Simulation summary

We ran DFT-HSE06 on the (100) surface of NbAs (I41md) (3.4 Å film) and found that its electron affinity is 4.8 eV.
When the tetragonal Ag2HgSiTe4(100) surface (I-42m) (d_slab = 12.6 Å) is calculated with DFT-r2SCAN, the electron affinity is 4.5 eV.
When the diamond-cubic germanium(001) surface (Fd-3m) (film thickness: 8.6 Å, termination: H) is calculated with DFT-PBE, the electron affinity is 3.8 eV.
When a two-dimensional structure of monoclinic ZrSnS4 (P2/m) (number of layers: 2) is calculated with r²SCAN+rVV10, the electron affinity is 6.4 eV.
We ran DFT (LDA) on a sheet of Ge4STe3 (remark: doubtful) and found that its electron affinity is 3.6 eV.
When the tetragonal ordered Na0.5Li0.5Cl(110) surface (P4/mmm) (d_slab = 13.4 Å) is calculated with DFT-HSE06, the electron affinity is 1.1 eV.
When the β-trisilicon tetranitride(0001) surface (P6_3/m) (d_slab = 5.9 Å) is calculated with PBE0@PBE, the electron affinity is 3.1 eV. In the lab, Si3N4 (amorphous) shows an electron affinity of 2 eV.
When a two-dimensional structure of Mg2Sb2Se5S is calculated with DFT-r2SCAN (remark: doubtful), the electron affinity is 5.0 eV.